DFT results

Cs₃Au₂Br (Immm) by LDA -> formation energy -0.8 eV atom⁻¹
YCrF₆ (R3̄), -3% biaxial strain parallel to (0001) by PBE0 (remark: without LO-TO splitting) -> maximum zone-center phonon frequency (no LO-TO splitting) 642 cm^-1